First-principles data

At the harmonic transition-state theory on r2SCAN+rVV10//rev-vdW-DF2 level, the reaction Ti(CH3CH(CH3)O)* → Ti* + CH3CH(CH3)O* on Si-terminated C54-TiSi2(111) (remark: the same calculation in rev-vdW-DF2 missed its lab check on barriers; no saddle was found on the path) shows a lg(k_fwd/s⁻¹) at 200 °C of 0.0, a lg(k_fwd/s⁻¹) at 300 °C of 2.3, a lg(k_fwd/s⁻¹) at 400 °C of 3.9 and a log10 of the reverse reaction rate per site in s⁻¹ at unit coverages and 300 °C of 10.2.

According to LDA on r2SCAN+rVV10 geometries, a free-standing (110) slab of tetragonal (P42/nmc) HfO2 with 6 cation layers (planes indexed using lattice constants 3.6, 3.6, 5.2 Å, after adsorption of 2 HCl on each face of the 26 Å² cell) (remark: not checked against measurements; it may have no barrier to the lower form; sensitive to the arrangement of H; only metastable) has an absolute value of the vacuum-level discontinuity across the film of 0.01 eV.

According to r2SCAN-D4//ωB97X-D3(BJ), the gas-phase ligand exchange Ru(CH3)Cp(CO)2 + SiH2Cl2 → RuCpCl(CO)2 + SiH2ClCH3 (remark: not checked against measurements) has a ΔH of reaction at 298 K of -5.5 kJ/mol.

At the a collision-limit estimate on ωB97M(2)//PBE0-D3(BJ) level, the gas-phase reaction MoO2Cl2(thf) → MoO2Cl2 + THF (thf: tetrahydrofuran) (remark: not checked against measurements) shows a maximum possible log10 k∞ at 200 °C, k∞ in s⁻¹ of 12.0.

At the r2SCAN with HSE06 band edges level, gold incorporated on the aluminum sublattice (AuAl) in CuAu-ordered Ga0.5Al0.5As (ordered alloy) (remark: such peaks were too low in GaN) shows an emission peak energy for radiative hole capture in charge state -2 of 0.96 eV.

At the PBEsol at r2SCAN's lattice level, chlorine incorporated on the nitrogen sublattice (ClN) in wurtzite GaN (C3v-symmetric defect, net charge +2) shows a mean Cl–Ga distance over 4 neighbors of the defect Cl atom in a 72-site cell with one k-point of 2.366 Å.

At the r2SCAN+rVV10//rev-vdW-DF2 level, CH3CH2NHCH3(ads) on Rh(111) (remark: the same calculation in rev-vdW-DF2 missed its lab check on binding energies; the slab's lower magnetic state isn't used) shows a Gibbs adsorption energy within the harmonic approximation at 200 °C and 10 Pa of -0.33 eV, a Gibbs adsorption energy within the harmonic approximation at 300 °C and 10 Pa of -0.07 eV and a Gibbs adsorption energy within the harmonic approximation at 400 °C and 10 Pa of 0.19 eV.

According to harmonic transition-state theory on rev-vdW-DF2, CH3CHCHC* → CH2CHCHC* + H* on Ni(111) (remark: this method missed its lab check on barriers) has a lg(k_fwd/s⁻¹) at 200 °C of 9.1, a lg(k_fwd/s⁻¹) at 300 °C of 9.7, a lg(k_fwd/s⁻¹) at 400 °C of 10.1 and a log10 of the reverse reaction rate per site in s⁻¹ at unit coverages and 300 °C of 6.3.

According to unimolecular rate theory on ωB97M(2)//PBE0-D3(BJ), gaseous CH3NCH2 (10 Pa mixed with 100 Pa of N2) (remark: the same calculation in ωB97M-V missed its lab check on main-group rates; faster routes may be missing) has an upper bound on the total one-step unimolecular decomposition rate constant, as log10(k/s⁻¹), at 100 °C of -26.0, an upper bound on the total one-step unimolecular decomposition rate constant, as log10(k/s⁻¹), at 200 °C of -17.2, an upper bound on the total one-step unimolecular decomposition rate constant, as log10(k/s⁻¹), at 300 °C of -11.6, an upper bound on the total one-step unimolecular decomposition rate constant, as log10(k/s⁻¹), at 400 °C of -7.7 and a lower-limit temperature for total one-step unimolecular decomposition at 0.01 s⁻¹ of 645 °C.

According to HISS, defect complex V_O + 2 H near the heterointerface of an amorphous HfO2 film on amorphous InGaZn4O7 (depth in a-InGaZn4O7 = 0.6 Å, relative to interface 1) (remark: one site in one model; a nearby site is lower; a lower state of another sort isn't counted; includes a wider rearrangement of the stack; a lower structure may be missing; the passivant doesn't stay bonded at the defect; not checked against measurements) has an energy required to remove 2 H as free atoms, with EF at the VBM of amorphous InGaZn4O7 of 10.66 eV and an EB (positive = exothermic binding) from 2 atomic H, midgap EF in a-InGaZn4O7 of 7.27 eV.

At the r2SCAN+rVV10 level, an inhibitor layer of ethanethiol (bound by EtSH → C2H5S* + ½ H2) on clean Mo(110) (A = 1.54 nm², θ = 0.7 molecules nm⁻²) shows a work function of 4.21 eV.

At the transition-state theory on rev-vdW-DF2//r2SCAN+rVV10 level, the reaction Hf(NMe2)4 → C8H23HfN4* + H* (by C-H scission; Hf(NMe2)4 = tetrakis(dimethylamido)hafnium) at a full inhibitor layer of pyrrole (bound by pyrrole → C4H4N* + ½ H2; 4.0 per nm²), less one molecule per cell, on clean Cu(111) (cell footprint 1.48 nm², gas pressure set to 10 Pa) (remark: not checked against measurements; assumes that the H is carried off; with estimated vibrations) shows a log10 of the site-normalized net reaction rate in s⁻¹ at 150 °C, with competing channels neglected of -4.2, a log10 of the site-normalized net reaction rate in s⁻¹ at 250 °C, with competing channels neglected of -4.4 and a log10 of the site-normalized net reaction rate in s⁻¹ at 350 °C, with competing channels neglected of -4.6.

According to PBE0-D3(BJ), the gas-phase reaction La(iPrCp)3 + H2O → La(iPrCp)2(OH) + iPrCpH has a magnitude of the imaginary frequency at the transition state of 1006 1/cm, an O-H distance of the breaking bond at the TS of 1.373 Å, a La-C distance of the breaking bond at the TS of 3.092 Å, a d(C-H) of the forming bond in the transition state of 1.300 Å and a d(La-O) of the forming bond in the transition state of 2.352 Å.

At the harmonic transition-state theory on optB88-vdW//rev-vdW-DF2 level, the CH3CCHCCH2* fragmentation step giving CH3CCH* + CH2C* on a RhAl(110) slab with an Al/Rh mixed termination (remark: the same calculation in rev-vdW-DF2 missed its lab check on barriers; the barrier may be too low, as DFT didn't follow the whole path) shows a lg(k_fwd/s⁻¹) at 200 °C of 0.4, a lg(k_fwd/s⁻¹) at 300 °C of 2.8, a lg(k_fwd/s⁻¹) at 400 °C of 4.4 and a log10 of the reverse reaction rate per site in s⁻¹ at unit coverages and 300 °C of 3.9.

According to r2SCAN+rVV10, SiH4 adsorbed on H-capped silicon (100)-(2×1) surface, one H on each atom of the dimers (slab cell with a surface area of 1.18 nm²) has a minimum Si(molecule)–H(surface) distance of 2.96 Å.

According to CCSD(T)//ωB97X-D3(BJ), the gas-phase dissociative electron attachment e⁻ + TiCl → Ti⁻ + Cl (remark: not checked against measurements) has a 0 K thermochemical limit for the reaction of 4.33 eV.

According to HSE06 on r2SCAN geometries, a Zn atom (bonded to 4 O at 1.92 to 2.11 Å) in amorphous InGaZnO4 (defect-free, quenched sample 1) (remark: such values missed their lab check; a learned potential made the glass) has a ⁶⁷Zn C_Q of 17.2 MHz.

According to ωB97M-V//ωB97X-D3(BJ), the gas-phase dissociation CH2(SiMe3)2⁺ → (CH3)3SiCH2Si(CH2)(CH3)2⁺ (rearranged) + H (parent molecule: bis(trimethylsilyl)methane) (remark: not checked against measurements) has a dissociation energy at 0 K of 1.33 eV.

According to PBE0-D3(BJ)//ωB97X-D3(BJ), the gas-phase dissociative electron attachment e⁻ + MeCH=NH → CH3CHN + H⁻ (parent molecule: ethanimine) (remark: not checked against measurements) has a 0 K thermochemical limit for the reaction of 3.08 eV.

At the PBE0-D3(BJ)/SMD//B3LYP-D4 level, the Ge–O bond-breaking reaction in the etching of GeO2 by aqueous HF2⁻ with NH4⁺, modeled by the Ge(OH)3-OGe(OH)3 cluster (explicit solvation by 3 extra waters, 1 molar etchant in preassociated form, associative channel) (remark: this method missed its lab check) shows a relative Gibbs energy of the pre-reactive complex (25 °C, separated reactants as zero) of 2.8 kJ/mol, a free energy of the Ge–F bond-forming transition state TS1 relative to the isolated reactants at 25 °C of 22.0 kJ/mol, a G_rel of the 1st intermediate (adduct, T = 25 °C, referenced to separated reactants) of 4.8 kJ/mol, a ΔG(IM2) relative to isolated reactants (adduct, T = 25 °C) of 6.9 kJ/mol, a G(TS3, Ge-O breaking) − ΣG(isolated reactants) at 25 °C of 15.1 kJ/mol and a ΔGPC relative to isolated reactants (T = 25 °C) of 7.7 kJ/mol.

At the rev-vdW-DF2 level, SiHN(CH3)2* → N(CH3)2* + SiH* on HfSi(210) (Si-term., b < c < a) (remark: not checked against measurements) shows an energy change of the surface reaction, each species adsorbed on its own of 0.66 eV.

According to transition-state theory on ωB97M(2)//PBE0-D3(BJ), the gas-phase reaction BiH3 → BiH + H2 (remark: not checked against measurements; the products need a change of spin) has a log10 of the high-pressure-limit unimolecular rate constant k∞ in s⁻¹ at 200 °C of 1.7, a log10 of the high-pressure-limit unimolecular rate constant k∞ in s⁻¹ at 300 °C of 3.8 and a log10 of the high-pressure-limit unimolecular rate constant k∞ in s⁻¹ at 400 °C of 5.3.

According to B2GP-PLYP-D3(BJ)//ωB97X-D3(BJ), the gas-phase dissociative ionization e⁻ + Ni(vtms)(CO)2 → Ni(CO)2⁺ + SiMe3(vinyl) + 2 e⁻ (vtms: vinyltrimethylsilane) (remark: not checked against measurements; the double hybrid and the other functionals disagree) has a 0 K thermochemical limit for the reaction of 10.74 eV.

At the CCSD(T)//ωB97X-D3(BJ) level, the gas-phase dissociative ionization e⁻ + Sb(SiMe3) → Sb + SiMe3⁺ + 2 e⁻ (remark: not checked against measurements) shows a 0 K thermochemical limit for the reaction of 8.46 eV.

At the scalar-relativistic Hartree-Fock level, an isolated system of one neutral boron atom and one neutral zirconium atom (lowest electronic state obtained, classical binary collision, repulsive part of the potential only, energy in the centre-of-mass frame) (remark: not checked against measurements) shows an elastic momentum-transfer cross section Qm at 100 eV of 2.42 Å², an elastic momentum-transfer cross section Qm at 300 eV of 1.36 Å², an elastic momentum-transfer cross section Qm at 1000 eV of 0.604 Å² and an elastic momentum-transfer cross section Qm at 3000 eV of 0.253 Å².

According to DLPNO-CCSD(T)/CBS//B3LYP-D4 plus ωB97M-V/SMD solvation with no outer waters and a literature proton hydration energy, the reaction [Ti(OH)4(H2O)2] + C2F3O2⁻ + H⁺ ⇌ [TiO(C2F3O2)(OH)(H2O)3] + H2O in aqueous solution (ligand, in any protonation state: trifluoroacetate) (remark: not checked against measurements, and ωB97M-V/SMD's mean absolute error on binding constants is 8.1 log units) has a logarithmic equilibrium constant log K at 25 °C of 12.9.

At the ωB97X-D3(BJ) level, gaseous Pt(OAc)⁻ (singlet, rearranged, anion of: (acetato)platinum) shows a net atomic charge of platinum in the Hirshfeld scheme of -0.38 e.

According to HSE06 hybrid DFT, Sb on N's site in β-Si3N4 (P63/m) (charge -1, spin 1/2, on the N site with 3 Si at a mean 1.74 Å, about Cs symmetry, nucleus: N with 3 Si at 1.76 to 1.77 Å, 2.36 Å from the atom with the most spin) (remark: this charge is never the stable one) has a l = 1 component of the spin population in the atom's PAW sphere of 0.015 electrons.

At the r2SCAN on HSE06 geometries level, interstitial O in cubic Y2O3 (Ia-3) (charge -1, spin 1/2, about C1 symmetry, nucleus: Y with 6 O at 2.24 to 2.32 Å, 3.96 Å from the atom with the most spin) (remark: this charge is never the stable one; the isotropic part lacks core polarization) shows a ⁸⁹Y Fermi contact coupling a_iso of -0.88 MHz and an axial component b of the ⁸⁹Y hyperfine tensor (where A∥ = a + 2b) of -0.82 MHz.

According to HSE06 on r2SCAN geometries, an O atom (neighbours Zn at 1.91 Å (which has 4 O), Zn at 1.99 Å (4 O), Zn at 2.08 Å (4 O), In at 2.27 Å (6 O); 2.49 Å from the defect) at an O vacancy holding two H (charge +1; as two H on metals; the missing O was bonded to 1 In and 3 Zn; nearest metals Zn at 2.0 Å, Zn at 2.1 Å, In at 2.2 Å, Zn at 2.8 Å and Zn at 3.3 Å) in amorphous InGaZnO_x (In/Ga/Zn molar ratio 3/1/1) (remark: a learned potential made the glass; the structure isn't a minimum in HSE06; this form is never the stable one in HSE06) has an integrated s spin density within the atom's PAW sphere of 0.003 electrons and a p contribution to the atom's net spin in its projector augmented-wave (PAW) sphere of 0.133 electrons.

At the transition-state theory on r2SCAN+rVV10 (no better than guessing on published processes) level, the initial uptake of (cyclopentadienyl)trimethoxohafnium with no inhibitor on clean Cu(111) compared with amorphous Al2O3 with an OH density of 7.2 nm⁻² (under 10 Pa of precursor) (remark: this method missed its lab check on sticking probabilities; first steps on ideal surfaces, not a film's selectivity; one patch of a glass that a learned potential made; the limits are for a further step that takes 1 s or no time; the slab has a lower form; this approach missed its lab check on selectivity) shows a minimum log10 ratio of the uptake rate on Cu(111) to that on Al2O3 at 150 °C of -1.7, a minimum log10 ratio of the uptake rate on Cu(111) to that on Al2O3 at 250 °C of -5.2, a minimum log10 ratio of the uptake rate on Cu(111) to that on Al2O3 at 350 °C of -6.6, an upper limit of log10 of the uptake rate on Cu(111) over that on Al2O3 at 150 °C of -0.2, an upper limit of log10 of the uptake rate on Cu(111) over that on Al2O3 at 250 °C of -1.4 and an upper limit of log10 of the uptake rate on Cu(111) over that on Al2O3 at 350 °C of -2.4.

At the ωB97M-V//ωB97X-D3(BJ) level, the gas-phase ion-pair formation e⁻ + CoMe(CO)3 → CoMe(CO)2⁻ + CO⁺ + e⁻ (remark: not checked against measurements; the double hybrid and the other functionals disagree; a ground state's spin is unsure; spin-contaminated) shows a 0 K thermochemical limit for the reaction of 13.90 eV.